Calculated properties

| Compound | Symmetry | Method | Magnetic moment [Bohr magnetons per atom] |
|---|---|---|---|
| LiZnAlS3 | P21 | DFT (r2SCAN) | 0.00 |
| Au₂GaSc | Cmcm, #63 | DFT (r2SCAN) | 0.00 |